Simulation summary

Ag2CuAu9 [No. 12] was studied in HISS, where its computed band gap equals 0.0 eV.
MnP-type IrSi [No. 62] (uniaxially strained by +3% along [010]) was studied in DFT-HSE06, where its computed band gap equals 0.0 eV.
Cu5Si [C2/m] (on the lattice of Cu5Ge) was studied in WC, where its computed band gap equals 0.0 eV.
Within HISS, FePd3Cu [No. 63] (remark: doubtful: it relaxed to a cell whose proportions differ from the given one's by over 8%) is found to have a computed band gap of 0.0 eV.
SrYAuS3 [Cmcm] was studied in DFT-HSE06, where its computed band gap equals 2.5 eV.
Within optB88-vdW, Mg2GeSiP4 [No. 82] is found to have a computed band gap of 1.4 eV.
TiRh4Zn2Ge [No. 123] (+2% biaxial strain in (001), no Poisson relaxation) was studied in DFT-HSE06, where its computed band gap equals 0.0 eV.
CsAgS3 [No. 15] was studied in DFT-HSE06, where its computed band gap equals 2.5 eV.
Within GW (G0W0 from r2SCAN), MnNb2O6 [No. 136] is found to have a computed band gap of 1.9 eV.
Within SCAN, Mn3Se4 [No. 176] (↑↓↑↓ spin stacking of (0001) planes) is found to have a computed band gap of 0.0 eV.
Within DFT-HSE06, Na4TeO5 [I4] (+1% biaxial strain in the (110) plane, other dimensions held) is found to have a computed band gap of 3.5 eV.
Within TPSSh, FeSCl7 [P1] is found to have a computed band gap of 2.6 eV.
Zr4Ta2SiC4 [No. 12] (under an applied pressure of 4 GPa) was studied in v2-sregTM, where its computed band gap equals 0.0 eV.
Pt7Al [No. 225] (uniaxially strained by +3% along [111]) was studied in SCAN+rVV10, where its computed band gap equals 0.0 eV.
Within DD-r2SCANH, Sr2Ca2AsBiO [No. 107] (keeping the Sr2Ca2SbBiO lattice) is found to have a computed band gap of 1.8 eV.
Within WC, ZrMn2Pd9 [No. 123] (uniaxially strained by +2.4% along [100]) is found to have a computed band gap of 0.0 eV.
TiPt3 [No. 59] was studied in DFT-r2SCAN, where its computed band gap equals 0.0 eV.
Within HSE06@PBE, a nanosheet of As4S3Te3 is found to have a computed band gap of 1.2 eV.
Within HSEsol, Pt6CdAl [P4/mmm] is found to have a computed band gap of 0.0 eV.
Within AM05, Fe3Sn [No. 194] (uniaxially strained by -0.5% along [1-100]) is found to have a computed band gap of 0.0 eV.
InFeRh4Al2 [No. 123] was studied in DFT-r2SCAN (remark: not the ground state), where its computed band gap equals 0.0 eV.
B6P3NSb2 [P3m1] was studied in DFT-HSE06, where its computed band gap equals 0.0 eV.
A nanosheet of SnInBiTe4 was studied in HSEsol, where its computed band gap equals 0.6 eV.
Within DFT-r2SCAN, ScPt6Bi [No. 123] is found to have a computed band gap of 0.0 eV.
YTa7O19 [No. 188] was studied in DFT-HSE06, where its computed band gap equals 4.8 eV.
Within DFT-PBEsol, Mg3AlSn4 [No. 47] is found to have a computed band gap of 0.0 eV.
Within HSE06@PBE, InAl2As3 [No. 44] is found to have a computed band gap of 1.8 eV.
Within DFT (LDA), Mn2SnSe4 [No. 121] is found to have a computed band gap of 0.2 eV.
C18H10S4 [No. 2] was studied in HSE06+D3(BJ), where its computed band gap equals 1.4 eV.
In4Al3NAs6 [R3m] (+1.5% biaxial strain in the (0001) plane) was studied in DFT-HSE06, where its computed band gap equals 0.0 eV.
Within DFT-HSE06, Sn3Si3C4Ge2 [P3m1] is found to have a computed band gap of 0.0 eV.
Ag2GeO3 [No. 9] was studied in DFT-HSE06, where its computed band gap equals 1.9 eV. Experiment gives Ag2GeO3 (phase not stated) a band gap of 1.8 eV.